Computed values

Q: What does r2SCAN give for Na substituting for Sc in ScTe in P63/mmc (1 in 16)?
A: The cell parameter a is 4.146 Å, the unit-cell edge length c is 13.80 Å, the mean distance between the dopant and its 6 nearest neighbours is 3.001 Å and the relative change in mean atomic volume is 1.090 %.

Task: estimate the SevenNet-0+D3(BJ) (machine-learned potential) result for a neutral Zn vacancy (site 2 of 2) in CdHgZn2Se4 in Pm (32-atom cell, from the pure elements).
Answer: defect formation enthalpy ΔH_f 2.09 eV